- (101) surface of α-cristobalite SiO2 with a single-silanol density of 4.9 nm⁻², C atom (in C4H12NSi; bonded to 2 H, N and C; one of 2 alike) of the adsorbed product of the step O-H* + SiH2(NEt2)2 → O-SiH2(NEt2)* + HNEt2, coverage 0.61 per nm²: r²SCAN ΔSCF on r²SCAN+rVV10 geometries (remark: its lab check passed, but had no case like this; the product may have lower forms) carbon 1s ionisation energy referred to the adsorbate-free surface's vacuum level after calibration against a single measured line 291.27 eV